Computed values

Q: What does PBEsol give for the (100) surface of Cs2CaCl2I2 (space group I4/mmm) (8.1 Å film)?
A: The electron affinity χ is 1.57 eV.

Q: What does r²SCAN+rVV10 give for the (111) surface of CdO (space group Pm-3n) (7.2 Å film)?
A: The electron affinity χ is 4.69 eV.